{"formula": "TiN", "sg": "#225", "case": "1/2[1-10](110) slip, compressed by 3% perpendicular to the plane, with the work term for that constant stress included", "xc": "LDA on r²SCAN geometries", "remark": "not checked against measurements", "unstable stacking fault energy (relaxed only along the normal) [mJ/m²]": 2377}
{"formula": "InP", "sg": "#216", "case": "1/2[1-10](110) slip", "xc": "HSE06 on r²SCAN geometries", "remark": "not checked against measurements", "unstable stacking fault energy (relaxed only along the normal) [mJ/m²]": 1298}
{"formula": "CdTe", "sg": "#216", "case": "1/6[11-2](111) slip, glide-set plane, n-type with a carrier density of 10×10²⁰ cm^-3", "xc": "r2SCAN", "remark": "not checked against measurements", "unstable stacking fault energy (relaxed only along the normal) [mJ/m²]": 491, "fraction of the slip at the energy's maximum (relaxed only along the normal)": 0.5, "greatest restoring stress (relaxed only along the normal) [GPa]": 6.18, "fault energy after the whole slip (relaxed only along the normal) [mJ/m²]": 18.9}
{"formula": "V", "sg": "#229", "case": "1/2[1-11](110) slip, compressed by 3% perpendicular to the plane, with the work term for that constant stress included", "xc": "r2SCAN", "remark": "not checked against measurements", "unstable stacking fault energy (relaxed only along the normal) [mJ/m²]": 815, "fraction of the slip at the energy's maximum (relaxed only along the normal)": 0.5, "greatest restoring stress (relaxed only along the normal) [GPa]": 9.92}
{"formula": "AlN", "sg": "P63mc", "case": "slip by 1/3[-12-10] on (10-10), between atomic planes 1.79 Å apart, with 2×10²⁰ free holes per cm³", "xc": "PBEsol on r²SCAN geometries", "remark": "not checked against measurements", "unstable stacking fault energy (relaxed only along the normal) [mJ/m²]": 2458}
{"formula": "Si", "sg": "#227", "case": "1/2[1-10](111) slip, shuffle-set slip, 2×10²⁰ conduction electrons per cubic centimeter", "xc": "PBEsol on r²SCAN geometries", "remark": "not checked against measurements", "unstable stacking fault energy (relaxed only along the normal) [mJ/m²]": 1435}
{"formula": "GaN", "sg": "#186", "case": "1/3[2-1-10](0001) slip, shuffle-set slip", "xc": "LDA on r²SCAN geometries", "remark": "not checked against measurements", "unstable stacking fault energy (also relaxed sideways) [mJ/m²]": 2382}
{"formula": "ZnSe", "sg": "#216", "case": "1/2[1-10](111) slip, on the shuffle plane, slip plane stretched equibiaxially by 2%", "xc": "PBEsol on r²SCAN geometries", "remark": "not checked against measurements", "unstable stacking fault energy (also relaxed sideways) [mJ/m²]": 736}
{"formula": "PtAl2", "sg": "#225", "case": "1/2[1-10](110) slip, interplanar spacing 2.09 Å at the slip plane", "xc": "LDA on r²SCAN geometries", "remark": "not checked against measurements", "unstable stacking fault energy (also relaxed sideways) [mJ/m²]": 887}
{"formula": "Sn", "sg": "#141", "case": "slip along [100] on the (010) plane", "xc": "LDA on r²SCAN geometries", "remark": "not checked against measurements", "unstable stacking fault energy (relaxed only along the normal) [mJ/m²]": 323}
{"formula": "PtGe", "sg": "Pnma", "case": "slip by [010] on (001), between atomic planes 1.07 Å apart, axes b < a < c", "xc": "LDA on r²SCAN geometries", "remark": "not checked against measurements", "unstable stacking fault energy (relaxed only along the normal) [mJ/m²]": 1420}
{"formula": "Hf", "sg": "P63/mmc", "case": "slip by 1/3[2-1-10] on (0001)", "xc": "RPBE on r²SCAN geometries", "remark": "not checked against measurements", "unstable stacking fault energy (relaxed only along the normal) [mJ/m²]": 572}
{"formula": "RuTi", "sg": "Pm-3m", "case": "slip by 1/2[11-1] on (112)", "xc": "LDA on r²SCAN geometries", "remark": "not checked against measurements", "unstable stacking fault energy (relaxed only along the normal) [mJ/m²]": 1728, "fault energy after the whole slip (relaxed only along the normal) [mJ/m²]": 1438}
{"formula": "Re", "sg": "#194", "case": "1/3[1-100](0001) slip, ε⊥ = +3% (tension positive), energies as enthalpies at the resulting constant normal stress", "xc": "LDA on r²SCAN geometries", "remark": "not checked against measurements; the crystal is soft or unstable, so it depends on the cell's height", "unstable stacking fault energy (relaxed only along the normal) [mJ/m²]": 643, "fault energy after the whole slip (relaxed only along the normal) [mJ/m²]": 203}
{"formula": "AlAs", "sg": "F-43m", "case": "slip by 1/2[1-10] on (111), in the shuffle set, under 2% tensile biaxial strain in the plane", "xc": "PBEsol on r²SCAN geometries", "remark": "not checked against measurements", "unstable stacking fault energy (also relaxed sideways) [mJ/m²]": 976}
{"formula": "Ti2AlC", "sg": "#194", "case": "1/3[11-20](0001) slip, interplanar spacing 2.28 Å at the slip plane", "xc": "r2SCAN", "remark": "not checked against measurements", "unstable stacking fault energy (also relaxed sideways) [mJ/m²]": 770, "fraction of the slip at the energy's maximum (also relaxed sideways)": 0.64}